Si: the Si(001) surface with 2 Cl and 2 Ge added, structure 75acbb by PBEsol => energy from the start -0.80 eV